{"compound": "extra N atom at an interstitial site near the SiO2/Si3N4 interface", "system": "3.1 Å into the amorphous Si3N4 from interface 1, bonded to 1 N + 2 Si at charge +1, bonded to 3 Si at charge -3", "method": "HSE06", "remark": "one site in one model; this method missed its lab check", "(0/-1) charge transition level above the a-Si3N4 VBM [eV]": 1.57, "E_CBM(a-Si3N4) − ε(0/-1) [eV]": 2.87, "(0/-1) charge transition level above the a-SiO2 VBM [eV]": 3.99, "E_CBM(a-SiO2) − ε(0/-1) [eV]": 3.48, "(-1/-3) charge transition level above the a-Si3N4 VBM [eV]": 3.24, "E_CBM(a-Si3N4) − ε(-1/-3) [eV]": 1.21}